Simulation summary

## Ag2TlInI4 in I422
PBEsol results
remark: doubtful
average high-frequency dielectric constant: 7.780
orientationally averaged refractive index in the long-wavelength limit: 2.789

## ordered Sc0.6In0.2Ga0.2N in Cm, No. 8
PBE results
atomic volume: 11.5 Å³ per atom

## gamma-InSe, 2D sheet, 2-layer-thick film
PBE+D3(BJ) results
E_vac − E_VBM: 5.63 eV

## ordered Ni2Ge0.25Si0.75 in Pm, No. 6, neutral nickel vacancy defect (site 2 of 8), 24-atom host supercell, chemical potentials taken from the elemental phases
PBEsol results
ΔEf: 1.20 eV

## Al4 C3 in C2/m, No. 12, germanium atom occupying an aluminum lattice site (site 1 of 2), biaxial ε∥ = +1.2% on (11-20), doping level 1/16
r²SCAN results
remark: doubtful: it includes the strain energy of another functional's geometry
substitution energy E_sub: 2.75 eV

## cubic BAs in F-43m, (110) surface, 13.5 Å film
PBE+D3(BJ) results
E_vac − E_VBM: 5.09 eV

## Al5PAs4 in I-4m2, (100) surface, 8.0 Å film
PET-MAD-S 1.6 (machine-learned potential) results
surface energy per unit area: 0.86 J/m²

## Al4 Ga1 In1 Se6, 2D sheet
PBEsol results
remark: doubtful: it includes the strain energy of another functional's geometry
E_f: -0.62 eV atom⁻¹

## Ga2 Ge2 Te5 in P-3m1, No. 164
LDA results
DOS within ~0.4 eV of EF: 0.393 states/eV per atom

## 3R-GaSe, 2D sheet, 3-layer-thick film
rev-vdW-DF2 results
orientationally averaged effective hole mass (harmonic average): 1.852 m0

## orthorhombic MnCoSi(1 0 0) surface, 8.6 Å thin film
CHGNet 0.3.0 (machine-learned potential) results
surface energy per unit area: 1.28 J/m²

## TaWN2 in Pmm2, neutral H interstitial, 32-atom cell, from the pure elements
r2SCAN+rVV10 results
remark: doubtful: it includes the strain energy of another functional's geometry
ΔEf: 1.79 eV

## InAlSTe in C2
revTPSS results
E_f: -0.35 eV atom⁻¹

## C1 Ge1 Si2(1 0 0) surface in Pmn21, No. 31, 8.1 Å thin film
PBEsol results
E_vac − E_VBM: 4.87 eV

## Ti3MoN2 in Imm2, (100) surface, 4.2 Å film
PBE results
work function φ: 3.44 eV

## C2 Nb1 Si1 in R3m, No. 160
PET-MAD-S 1.6 (machine-learned potential) results
remark: without LO-TO splitting
highest phonon wavenumber at q = 0 (without LO–TO splitting): 770 cm^-1

## O5 Ta2 in Pmmn, No. 59, nitrogen atom occupying an oxygen lattice site (site 3 of 3), 10% N substitution
PBEsol results
unit cell dimension a: 3.836 Å
b-axis lattice constant: 13.16 Å
unit cell dimension c: 3.875 Å
⟨dNN⟩ (dopant site, 2-fold coordination): 1.938 Å
relative variation of the volume per atom: 1.047 %

## wolframite-type ScTaO4 in P2/c, neutral O vacancy (next to 2 Sc and 1 Ta), 24-atom cell
HSE06 results
calculated maximum gap around the Fermi energy: 3.481 eV
calculated occupied-unoccupied gap: 1.932 eV

## Zr2TiGeO8 in Pmmm
PBE results
E_f: -2.81 eV atom⁻¹

## Mg1 O4 Si1 Zn1 in Imma, No. 74
PBE results
θD from the mean sound velocity: 708.8 K

## Cd3 Nb2 P4 in P-43m, No. 215, magnesium atom occupying a cadmium lattice site, 1 of 12 replaced
r²SCAN results
substitution energy E_sub: -0.98 eV

## N4 O1 S1 Ti4 in Cm, No. 8
MACE-MPA-0+D3(BJ) (machine-learned potential) results
atomic volume: 16.8 Å³ per atom

## ordered In0.5Al0.25Ga0.25P0.5As0.5 in Fmm2, No. 42, tin atom occupying an aluminum lattice site, 1 of 4 replaced
AM05 results
remark: doubtful: it includes the strain energy of another functional's geometry
substitution energy E_sub: 1.46 eV

## Al1 Cl6 Sc1 in R-3, No. 148, mercury atom occupying an aluminum lattice site, 1 of 4 replaced
PW91 results
total spin magnetic moment of the cell: 1 μB
maximum local spin moment: 0.085 μB